Computed values

1. SiC: 4H-SiC with 3 C added and 1 Si removed, structure 8be9a0: PBEsol E − E_initial -4.58 eV
2. HfO2: polar orthorhombic HfO2 with 1 N added and 3 O removed, in charge state −1, structure e82ba4: DFT (r2SCAN) E − E_initial -0.79 eV
3. Si: the Si(001) surface with 1 Hf, 1 N and 1 H added, and 1 Si removed, structure 313e13: PBEsol E − E_initial -1.42 eV
4. GaN: GaN with 1 C, 1 Ga and 1 O added, and 2 N removed, in charge state +1, structure 4caa27: PBEsol E − E_initial 0.39 eV
5. BN: monolayer hexagonal BN with 2 O added, and 1 B and 2 N removed, structure 708622: DFT (r2SCAN) E − E_initial -3.07 eV
6. AlN: AlN with 1 Ge added, and 1 Al and 2 N removed, in charge state −1, structure c160e3: PBEsol E − E_initial -0.70 eV
7. Ru: the Ru(0001) surface with 1 O, 2 Ru and 1 H added, structure 11d5b7: PBEsol E − E_initial -0.52 eV
8. WS2: monolayer WS2 with 1 O and 2 H added, and 2 W removed, structure 2048aa: PBEsol E − E_initial -0.12 eV
9. In2O3: In2O3 with 3 O removed, in charge state +2, structure 07cae1: PBEsol E − E_initial -0.07 eV
10. MoS2: monolayer MoS2 with 3 O and 1 Si added, structure c17a28: PBEsol E − E_initial -0.53 eV
11. Al2O3: α-Al2O3 with 1 N added and 3 O removed, in charge state +1, structure 2448a5: PBEsol E − E_initial 0.08 eV
12. SiO2: α-quartz with 2 N, 1 P and 1 H added, and 1 O and 1 Si removed, in charge state +1, structure fe668b: DFT (r2SCAN) E − E_initial -3.28 eV
13. InP: the InP(110) surface with 2 O, 1 Si and 2 H added, structure e77960: PBEsol E − E_initial -3.46 eV